gaseous CFBrI⁺, singlet, cation of: bromofluoroiodomethyl radical by ωB97X-D3(BJ) -> C-F distance 1.273 Å, C-Br distance 1.794 Å, C-I distance 1.994 Å, Br-C-F angle 117 degrees, Br-C-I angle 125 degrees, F-C-I angle 118 degrees
gaseous CF⁻, triplet, anion of: carbon monofluoride by ωB97X-D3(BJ) -> C-F distance 1.430 Å